Calculated properties

OH-terminated amorphous Al₂O₃ (7.2 OH nm⁻²), HfCl4 adsorbed on a full inhibitor layer of aniline (bound by aniline + OH* → C6H6N* + H2O; 4.5 per nm²), less one molecule per cell,, slab cell with a surface area of 1.11 nm² by r²SCAN+rVV10 (remark: one patch of a glass that a learned potential made; the slab has a lower form) -> shortest distance from the molecule's Hf to the surface's O 2.31 Å, shortest distance from the molecule's Hf to an inhibitor's N 2.37 Å, shortest distance from the molecule's Cl to the surface's Al 2.33 Å, height of the precursor's Hf above the undisturbed layer's top heavy atom -3.1 Å, net Bader charge of the adsorbed molecule -0.16 e